First-principles data

Formula, Space group, System, Method, Remark, Result
amorphous SiO2 with 4.1 OH per nm², -, "O atom (in a molecule with no bond to the surface; bonded to C and Si; one of 2 alike) of intact adsorbed (3-aminopropyl)triethoxysilane, coverage 0.69 per nm²", HSE06 ΔSCF on r²SCAN+rVV10 geometries, "its lab check passed, but had no case like this; one small patch, and a learned potential made the glass; the surface is metastable, as it has a lower form", "O 1s BE (vs. E_vac of the adsorbate-free surface, one-point calibration to experiment) 537.70 eV; O 1s binding energy shift relative to the substrate peak -0.47 eV"
the reaction CH3CH* → CH3* + CH* on Si-terminated NiSi2(111), -, -, harmonic transition-state theory on optB88-vdW//rev-vdW-DF2, the same calculation in rev-vdW-DF2 missed its lab check on barriers, base-10 logarithm of the forward reaction rate constant in s⁻¹ at 200 °C -7.9; base-10 logarithm of the forward reaction rate constant in s⁻¹ at 300 °C -4.2; base-10 logarithm of the forward reaction rate constant in s⁻¹ at 400 °C -1.5; log10 of the reverse reaction rate per site in s⁻¹ at unit coverages and 300 °C -6.1
anatase TiO2 with 1 Si for Ti in 8 formula units, -, "(001) film at 0% biaxial strain, space group P-42m, the ideal anatase cell's axes a ≤ b", PBEsol on r²SCAN+rVV10 geometries, this method missed its lab check, ε∞ along a 6.41; ion-clamped dielectric constant along b 6.41; optical dielectric constant along the c axis 6.04
the gas-phase ion-pair formation e⁻ + tBuCOOH → CH3C(CH2)(CH3)C(O)OH⁺ (rearranged) + H⁻ + e⁻, -, parent molecule: pivalic acid, ωB97M-V//ωB97X-D3(BJ), not checked against measurements, thermodynamic threshold energy at 0 K 10.20 eV
otherwise H-covered Si(110), -, "band of the antisymmetric N-H stretch of NH2 bonded to Si (one mode per cell) at the reacting site after the step NH3(g) → NH2* + H* (at two bonded surface atoms (bare Si and bare Si)), 1.3 nm² cell", rev-vdW-DF2, the product may have lower forms, mean length of the bonds involved in the stretch 1.021 Å
β-Si3N4(0001) surface terminated with 6.0 OH nm⁻² and 6.0 NH nm⁻², -, "HfI4 adsorbed, A = 1.50 nm², P = 10 Pa", transition-state theory on optB88-vdW//r²SCAN+rVV10, not checked against measurements; includes a surface proton's move; the slab has a lower form, "log10 of the equilibrium fractional coverage by the intact molecule at 250 °C, ignoring reactions -0.5"
gaseous WO2Br2, -, name: dibromodioxotungsten, ωB97X-D3(BJ), -, net Hirshfeld charge on the W atom 0.71 e; Hirshfeld charge on each O atom -0.29 e; Hirshfeld charge on each Br atom -0.06 e
amorphous indium zinc oxide with an atomic In:Zn ratio of 1:3, -, "Zn atom (bonded to 5 O; 2.51 Å from the defect) at interstitial H (charge +1; as a hydroxyl; nearest metals Zn at 2.3 Å, Zn at 2.4 Å, Zn at 2.5 Å, Zn at 2.6 Å and Zn at 2.7 Å)", r2SCAN, "not checked against measurements; a learned potential made the glass; without the cell's charged background, about 0.2 eV higher per unit of positive charge; with the core hole its sign may differ", "initial-state ΔBE(Zn 1s) vs. the Zn mean in the defect-free film 0.10 eV; ΔEB(Zn 1s, initial state) with respect to the same site in the defect-free cell 0.27 eV"
polar orthorhombic HfO2 (space group 29) with a cation-site Ti fraction of 6.25%, -, "(111) film, -1% biaxial strain, Hf30Ti2O64 SQS cell, homogeneous polarization switching via Pbcm with O crossing the cation planes", r2SCAN, the same calculation in r2SCAN+rVV10 missed its lab check; real films switch at far lower fields, "forward-switching intrinsic Ec, from the steepest gradient of the energy–polarization path 17.6 MV/cm; intrinsic switching field from the maximum slope of the energy path, backward 17.5 MV/cm"
gaseous InH3(NMe3), -, name: trihydrido(trimethylamine)indium, CCSD(T)//ωB97X-D3(BJ), not checked against measurements; the ion is at best metastable; a dipole-bound anion wouldn't show in this basis, adiabatic electron affinity for forming the anion as weakly bound fragments -0.27 eV
monoclinic HfO2, -, "Fe_i, net charge: +3, number of unpaired electrons: 3", HSE06, -, interatomic distance r between Fe and its 5th–6th closest O atoms 2.58 Å; radial spring constant between iron and the 5th to 6th closest oxygen atoms -1.3 eV/Å²
amorphous InGaZnO4, -, "O atom (bonded to 2 In, 1 Ga and 1 Zn; 3.73 Å from the defect) at interstitial H (charge -1; as H on metal; nearest metals Zn at 1.6 Å, Zn at 1.8 Å, In at 2.7 Å, In at 2.7 Å and Zn at 3.2 Å)", r2SCAN, "not checked against measurements; a learned potential made the glass; usually not the lowest form at this charge; includes a lasting rearrangement of the glass; without the cell's charged background, about 0.2 eV higher per unit of positive charge; with the core hole its sign may differ", "initial-state ΔBE(O 1s) vs. the O mean in the defect-free film -0.55 eV; ΔEB(O 1s, initial state) with respect to the same site in the defect-free cell -0.12 eV"
gas-phase reaction MoO2Cl2 → MoOCl2 + O, -, -, RPBE//PBE0-D3(BJ), not checked against measurements, reaction enthalpy at 298 K 623.9 kJ/mol
gaseous SiH2(CH2SiMe3), -, name: dihydrido(trimethylsilylmethyl)silicon, ωB97M-V//ωB97X-D3(BJ), not checked against measurements, electron affinity E(optimized neutral) − E(optimized anion) 1.36 eV
gas-phase reaction InF(OH)2 → In(OH)2 + F, -, -, PBE0-D3(BJ), -, "initial-state In-F bond length for the ligand that is lost 1.953 Å; overall Wiberg-Mayer bond order between the leaving ligand and the rest of the complex 0.60; inverse compliance constant of the breaking bond 320 N/m; Q_Bader(L), L = leaving ligand, reactant geometry -0.74 e; ΔE_elec for dissociation into unrelaxed fragments 446 kJ/mol"
amorphous phase of In-Ga-Zn-O with 1:3:6 cation stoichiometry, -, "Zn atom (bonded to 3 O; to 4 O without the defect; 3.45 Å from the defect) at interstitial H (charge -1; as a hydroxyl; nearest metals Zn at 2.4 Å, Zn at 2.4 Å, In at 2.6 Å, Zn at 2.7 Å and Zn at 2.7 Å)", HSE06 on r²SCAN geometries, "such values missed their lab check; a learned potential made the glass; metals trap two of the electrons, and in HSE06 such forms are almost never as stable as charge +1", ⁶⁷Zn quadrupole coupling constant (C_Q) 14.5 MHz
splitting of chemisorbed C2H2 into adsorbed CHC and a hydrogen adatom on Si-terminated WSi2(112) with the tetragonal structure, -, -, harmonic transition-state theory on optB88-vdW//rev-vdW-DF2, the same calculation in rev-vdW-DF2 missed its lab check on barriers, base-10 logarithm of the forward reaction rate constant in s⁻¹ at 200 °C 4.8; base-10 logarithm of the forward reaction rate constant in s⁻¹ at 300 °C 6.3; base-10 logarithm of the forward reaction rate constant in s⁻¹ at 400 °C 7.4; log10 of the reverse reaction rate per site in s⁻¹ at unit coverages and 300 °C 1.9; base-10 logarithm of the reactive sticking coefficient at 300 °C 0.0
WC, P-6m2, Ag on W's site, RPBE on r²SCAN geometries, not checked against measurements, "E_sol(Ag), μ_Ag = E_bulk(Ag), μ_W = E_bulk(W) 5.64 eV"
"AlN, layered hexagonal, buckling suppressed by constraint, cation-site dopants Mg (4.17%) and V (2.08%)", -, "cell and ions relaxed to zero stress, single Al45Mg2VN48 SQS cell", r²SCAN+rVV10, not checked against measurements, energy relative to the wurtzite-type (B4) structure 185.1 meV per formula unit
amorphous phase of In-Ga-Zn-O with 5:1:6 cation stoichiometry, -, "O atom (neighbours Zn at 1.93 Å (which has 4 O), Zn at 1.94 Å (5 O), Zn at 1.94 Å (4 O), Zn at 2.10 Å (5 O)), pristine, quenched model 1", LAK ΔSCF on r²SCAN geometries, not checked against measurements; a learned potential made the glass, "O 1s chemical shift in binding energy, referenced to the average of all O sites in the defect-free film -0.05 eV"
gaseous Cu(O2CH)2⁺, -, "singlet, cation of: bis(formato)copper", ωB97X-D3(BJ), -, Cu(center)–O(ligand) distance 1.864 Å; smallest O–Cu–O bond angle 69 deg; maximum O-Cu-O angle 180 deg
the Σ3 (110) twist grain boundary in fcc Cu, -, -, r2SCAN, not checked against measurements; a lower structure may exist; the cut leaves faces that lie above the crystal's plain ones, work of separation of the interface 3.07 J/m²
methyl-terminated OSG (SiCOH) with Me/Si ≈ 0.67 (Si27C18O45H54 cell), -, "one CO molecule, lowest-energy site in one cell, centered 2.99 Å from the nearest atom of the pristine glass, shortest contact C–H 2.83 Å", r²SCAN on r²SCAN+rVV10 geometries, not checked against measurements; the glass is a bond-switching model, "insertion energy (from the gas phase, negative when bound) -0.10 eV"
amorphous Ta2O5 with 4.7×10¹⁴ OH/cm², -, "reaction O-H* + Hf(NMe2)4 → O-Hf(NMe2)3* + HNMe2 (Hf(NMe2)4 = tetrakis(dimethylamido)hafnium) at a full inhibitor layer of acetylacetone (enol) (bound by Hacac + OH* → C5H7O2* + H2O; 3.1 per nm²), A = 1.27 nm², P = 10 Pa", transition-state theory on optB88-vdW//r²SCAN+rVV10, "not checked against measurements; from a constrained structure, not a true saddle; one patch of a glass that a learned potential made; the separated products may be too high; the slab has a lower form; with estimated vibrations", "log10(r_net / s⁻¹) per site at 150 °C, competing reactions neglected -2.1; log10(r_net / s⁻¹) per site at 250 °C, competing reactions neglected -3.0; log10(r_net / s⁻¹) per site at 350 °C, competing reactions neglected -3.6"